Computed values

[B3LYP-D4/C-PCM with 12 explicit outer waters] [Pt(CH3N5)(OH)4(H2O)] in aqueous solution, octahedral, singlet, ligand bound by 1 ring N, protonated at ring N; ligand, in any protonation state: 5-aminotetrazolate: mean platinum–ring nitrogen bond length = 2.041 Å, average platinum–hydroxide bond distance = 2.012 Å, average Pt–OH₂ bond length = 2.078 Å, H-bond count with outer waters (solute as donor) = 7, number of solute–outer water hydrogen bonds with the solute as acceptor = 7